Computed values

Crystal	Symmetry	Method	Result
hexagonal AuPd6Sb	P-6m2	r2SCAN	states at Fermi level with spin-orbit coupling 0.48 per eV per atom
tetragonal V2TiHfGe2	I4mm	r2SCAN	states at Fermi level with spin-orbit coupling 0.38 per eV per atom
orthorhombic Sn8IrLa4	Pmm2	r2SCAN	states at Fermi level with spin-orbit coupling 0.49 per eV per atom
Ta4C2SbAs	P-6m2	r2SCAN	states at Fermi level with spin-orbit coupling 0.40 per eV per atom
monoclinic HgCu3Rb2F12	C2/m	r2SCAN	states at Fermi level with spin-orbit coupling 0.21 per eV per atom
Ca3Ga3Sn2O12	Ia-3d	r2SCAN	states at Fermi level with spin-orbit coupling 0.56 per eV per atom
tetragonal Fe4YSb2	P4_2/mnm	r2SCAN	states at Fermi level with spin-orbit coupling 0.55 per eV per atom
K2Ni2USe4	P-1	r2SCAN	states at Fermi level with spin-orbit coupling 0.29 per eV per atom
U3Co2Si7	Cmmm	r2SCAN	states at Fermi level with spin-orbit coupling 0.57 per eV per atom
ThBi	Pm-3m	r2SCAN+rVV10	states at Fermi level with spin-orbit coupling 0.60 per eV per atom
monoclinic NpCr2Tl3Se6	C2/m	r2SCAN+rVV10	states at Fermi level with spin-orbit coupling 0.35 per eV per atom
tetragonal AuCu4Sr2Ge3	P-4m2	r2SCAN	states at Fermi level with spin-orbit coupling 0.37 per eV per atom
rhombohedral In4Pt3Pd	R3	r2SCAN	states at Fermi level with spin-orbit coupling 0.28 per eV per atom
tetragonal Rh6MnW	P4/mmm	r2SCAN	states at Fermi level with spin-orbit coupling 0.68 per eV per atom; cohesive energy with spin-orbit coupling 5.57 eV/atom
tetragonal BiZn3Au4Sr2	P-4m2	r2SCAN	states at Fermi level with spin-orbit coupling 0.39 per eV per atom
Hf2Mn4Al3C3	C2/c	r2SCAN	states at Fermi level with spin-orbit coupling 0.39 per eV per atom; cohesive energy with spin-orbit coupling 5.31 eV/atom